Calculated properties

Compound & Space group & Functional & Average interband ε₂ between 800 and 2500 nm \\
\hline
AlTi2B2 & P4/mbm, tetragonal & r2SCAN meta-GGA & 24 \\
La4Si2Sb & I-42d, tetragonal & r2SCAN meta-GGA & 18 \\
PtAgZn2 & Pmmm & r2SCAN meta-GGA & 21 \\
SnY4PS2 & P2/m, monoclinic & r2SCAN meta-GGA & 7.7 \\
Ti3Nb3Si4 & Amm2 & r2SCAN meta-GGA & 38 \\
AuAg6Pd & P-6m2, hexagonal & r2SCAN meta-GGA & 27 \\
RhCa2P & Amm2, orthorhombic & r2SCAN meta-GGA & 8.3 \\
Pt2B & P21/c, monoclinic & r2SCAN meta-GGA & 33 \\
Sn3Pd2RhScY2 & Amm2, orthorhombic & r2SCAN meta-GGA & 14 \\
IrRhCa2Ge2 & Ibam, orthorhombic & r2SCAN meta-GGA & 16 \\
In2Cu3Pt3 & Pmmm, orthorhombic & r2SCAN meta-GGA & 45 \\
Cu3Ca2P4 & Ibam, orthorhombic & r2SCAN meta-GGA & 6.0 \\